{"formula": "VMoS₂Se₂", "sg": "P3m1", "case": "P = 3 GPa", "xc": "optB86b-vdW", "cell volume per atom [Å³/atom]": 17.8}